Computed values

| Compound | Space group | Case | Theory | Remark | Result |
|---|---|---|---|---|---|
| monoclinic hafnium dioxide | - | ($\mathrm{Zr_{Hf}}$ + $\mathrm{Lu_{Hf}}$) complex, q = +1, S = 1, approximate C1 symmetry | HSE06 | - | spin population summed over all Hf atoms -0.05 electrons; spin population summed over all Lu atoms 0.01 electrons; spin population summed over all O atoms 2.07 electrons; spin population summed over all Zr atoms -0.02 electrons |
| hafnium orthosilicate | I4$_1$/amd, #141 | ($\mathrm{V_{Hf}}$ + $\mathrm{P_{Si}}$) complex, spin-1/2 center with charge 0 and roughly C1 symmetry | DD-PBE0 on HSE06 geometries | this charge is never the stable one | spin population summed over all Hf atoms -0.01 electrons; spin population summed over all O atoms 1.01 electrons; spin population summed over all P atoms 0.00 electrons; spin population summed over all Si atoms -0.01 electrons |